Computed values

At the RPBE level, the (001) surface plane of Pd₅PbBi intermetallic in Cm (remark: relaxed again to a volume 12% larger than its try's) shows an adsorption energy of O by RPBE of 2.08 eV, an adsorption energy of OH by RPBE of 0.70 eV and an adsorption energy of O less that of OH by RPBE of 1.38 eV.
According to RPBE, the (110) surface plane of zinc iron chromium oxide (ZnFeCr₄O₈) in F4̄3m has an adsorption energy of O by RPBE of 0.72 eV, an adsorption energy of CO by RPBE of -1.29 eV and an adsorption energy of O less that of CO by RPBE of 2.01 eV.
At the RPBE level, the (001) surface of Mn3Rh4PdAgIn3 in I-4m2 shows an adsorption energy of O by RPBE of 1.00 eV, an adsorption energy of CO by RPBE of -0.77 eV and an adsorption energy of O less that of CO by RPBE of 1.77 eV.
According to RPBE, the (011) surface of Na2PtCuSn2 in P21/c has an adsorption energy of O by RPBE of 0.38 eV, an adsorption energy of CO by RPBE of -1.25 eV and an adsorption energy of O less that of CO by RPBE of 1.63 eV.
At the RPBE level, ullmannite-type PdSbS (110) shows an adsorption energy of O by RPBE of 1.27 eV, an adsorption energy of CO by RPBE of -0.70 eV and an adsorption energy of O less that of CO by RPBE of 1.97 eV.
At the RPBE level, the (111) surface plane of manganese boride (Mn₂₃B₆) in Fm3̄m shows an adsorption energy of O by RPBE of -1.46 eV, an adsorption energy of C by RPBE of 0.96 eV and an adsorption energy of C less that of O by RPBE of 2.42 eV.
At the RPBE level, 3R-copper(I) chromite (011̄2) shows an adsorption energy of O by RPBE of 0.74 eV, an adsorption energy of CO by RPBE of -0.46 eV and an adsorption energy of O less that of CO by RPBE of 1.21 eV.
According to RPBE, the (001) surface plane of RhIr₈HgAl₈ intermetallic in P4/nmm (slab: large) has an adsorption energy of O by RPBE of 2.49 eV, an adsorption energy of OOH by RPBE of 4.04 eV and an adsorption energy of O less that of OOH by RPBE of -1.55 eV.
At the RPBE level, Au2 C4 N2 Si2 Ti9 (0001) in R3̄m (slab: large) shows an adsorption energy of O by RPBE of 2.50 eV.
At the RPBE level, the (101) surface plane of KPtSn intermetallic in Pnma (remark: relaxed again to a volume 8% larger than its try's) shows an adsorption energy of O by RPBE of 0.24 eV, an adsorption energy of CO by RPBE of -1.22 eV and an adsorption energy of O less that of CO by RPBE of 1.46 eV.
According to RPBE, the (010) surface plane of hafnium niobium rhodium boride (Hf₂NbRh₂B₃) in Cmcm has an adsorption energy of O by RPBE of -0.68 eV, an adsorption energy of CO by RPBE of -1.42 eV and an adsorption energy of O less that of CO by RPBE of 0.74 eV.
At the RPBE level, the (110) surface plane of ZrAu₄Al₂ intermetallic in I4/mmm (slab: large) shows an adsorption energy of O by RPBE of -0.87 eV.
According to RPBE, the (0001) surface plane of LiCu₃ intermetallic in P6₃/mmc (remark: relaxed again to a volume 9% larger than its try's) has an adsorption energy of O by RPBE of 0.41 eV, an adsorption energy of CO by RPBE of -0.54 eV and an adsorption energy of O less that of CO by RPBE of 0.95 eV.
According to RPBE, the (114) surface plane of LaPd₆Sn intermetallic in P4/mmm has an adsorption energy of O by RPBE of 0.31 eV, an adsorption energy of CO by RPBE of -1.38 eV and an adsorption energy of O less that of CO by RPBE of 1.69 eV.
According to RPBE, the (101̄0) surface plane of Pt₃Tl intermetallic in P6₃/mmc has an adsorption energy of O by RPBE of 1.77 eV, an adsorption energy of OH by RPBE of 0.76 eV and an adsorption energy of O less that of OH by RPBE of 1.01 eV.
At the RPBE level, chalcopyrite MgSnSb₂ (110) shows an adsorption energy of O by RPBE of -0.21 eV, an adsorption energy of CO by RPBE of -0.25 eV and an adsorption energy of O less that of CO by RPBE of 0.04 eV.